Simulation summary

formula & symmetry & case & theory & magnetic moment [μB per atom] \\
\hline
GdOBr & P4/nmm, tetragonal & -3% biaxial strain in (001), no Poisson relaxation & PBE+D3(BJ) & 2.33 \\